| Compound | Space group | Case | Functional | Remark | Computed lowest direct band-gap energy E_dir [eV] |
|---|---|---|---|---|---|
| Sr2SnS3 | C2/c | (100) surface, 12.6 Å film | HISS | - | 2.106 |
| BeCdSe2 | Pmc21 | (010) surface, 7.0 Å film | r²SCAN | - | 2.410 |
| Co1 La2 Si1 | R3m, no. 160 | (11-20)-oriented surface, 8.1 Å film | HSE | doubtful: the gap is so narrow that the bands may be crossed or inverted | 0.140 |
| Hg1 Pb5 Te6 | C2/m, no. 12 | - | HISS | doubtful: the gap is so narrow that the bands may be crossed or inverted | 1.150 |